Calculated properties

* TiN(111), with a full layer of O in the places of the next N, after adsorbing 12.9 Cl per nm², reaction HCl(g) → Cl(surface) + 1/2 H2(g), in-plane supercell area: 0.93 nm2: RPBE//r²SCAN+rVV10 (remark: not checked against measurements; a rebuilt layer, which a real surface needn't reach) coverage-averaged reaction energy, 0 → this coverage -0.18 eV
* rutile TiO2 with 1 Mg_Ti and 1 V_O per 8-f.u. cell, most stable configuration found, (110)-oriented film, 0% in-plane biaxial strain, Cm symmetry, axes of the ideal rutile cell, a ≤ b: r²SCAN+rVV10 (remark: this method missed its lab check; for one orientation of the dopants; the cell is polar, so this may be a frozen ferroelectric's response; r2SCAN+rVV10 missed a lab check of how strain shifts anatase's soft mode; undoped rutile TiO2 comes out much too soft) soft phonon frequency for polarization along a 90 cm^-1, wavenumber of the soft transverse optical phonon polarised along b 90 cm^-1, soft-mode frequency along the c axis 116 cm^-1, soft-mode dielectric strength normalised to the sum over all polar phonons (E ∥ a) 0.12, proportion of the ionic dielectric response along b arising from the soft phonon 0.12, soft-mode fraction of the ionic dielectric constant along c 0.31
* 4H-SiC in P63mc, P on C's site next to a vacancy of C, 4H polytype, charge +2, spin 1/2, on the quasi-cubic site of C and the quasi-cubic site of C, about C1 symmetry, nucleus: C with 4 Si at 1.85 to 1.90 Å, 3.68 Å from the atom with the most spin, mean of 2 alike: HSE06 isotropic HFCC for ¹³C 14.2 MHz, dipolar ¹³C hyperfine coupling constant T (A∥ = a_iso + 2T) 2.96 MHz, N↑ − N↓ in the atom's Voronoi cell 0.030 electrons, s-orbital spin population in the atom's PAW sphere 0.002 electrons, atomic p spin population ρ_p (PAW sphere) 0.013 electrons
* CH3CCHC(CH2)O on Ni/Si-terminated NiSi(111): RPBE//rev-vdW-DF2 (remark: the same calculation in rev-vdW-DF2 missed its lab check) formation energy taking CH4(g), H2O(g) and H2(g) as reference states 6.09 eV
* AlCl3 on a single free h-BN sheet, intact molecule, surface coverage 0.74 nm^-2: RPA+rSE@PBEsol//r²SCAN+rVV10 (remark: not checked against measurements; counts from the monomer, though the vapour can be largely dimers) adsorption energy, negative when adsorption is favourable -0.79 eV
* the gas-phase reaction Hf(NMe2)3(NiPr2) → Hf(NMe2)3 + NiPr2: r²SCAN-D4//PBE0-D3(BJ) (remark: not checked against measurements) BDE at 298 K 361.9 kJ/mol
* two-atom system of uncharged He and Ta in free space, lowest state found, referenced to the free atoms: scalar-relativistic LDA (remark: not checked against measurements; lacks spin-orbit coupling, which matters here) V(r = 2 Å) 0.171 eV, V(r = 2.2 Å) 0.122 eV, V(r = 2.4 Å) 0.082 eV, V(r = 2.6 Å) 0.047 eV, V(r = 2.8 Å) 0.020 eV, V(r = 3 Å) 0.003 eV
* Cl/Si(100)-(2×1) with Cl-Si-Si-Cl dimers, etch step (*Si)2(*SiCl)SnCl + HCl(g) → (*Si)2SnCl2 + *SiHCl (HCl breaking the Sn-Si dimer bond; Sn in place of the reacting Si atom), lateral cell size: 1.18 nm²: transition-state theory on r²SCAN+rVV10 (remark: this method missed its lab check on barriers) base-10 logarithm of the reaction rate in s⁻¹ per unoccupied site, starting from the gaseous reactant at 1 Torr and 25 °C -20.2, base-10 logarithm of the reaction rate in s⁻¹ per unoccupied site, starting from the gaseous reactant at 1 Torr and 250 °C -10.4, base-10 logarithm of the reaction rate in s⁻¹ per unoccupied site, starting from the gaseous reactant at 1 Torr and 600 °C -5.0, log10 of the rate constant in s⁻¹ for reaction from the adsorbed state at 25 °C -13.9, log10 of the rate constant in s⁻¹ for reaction from the adsorbed state at 250 °C -3.0